HfZr6Ti5Fe2Se4 (Cm) / DFT-HSE06 (remark: doubtful: it includes the strain energy of another functional's geometry) / energy of mixing from Hf3Zr3FeSe2 and Zr3Ti3FeSe2 in the P31m structure: 16.20 meV/atom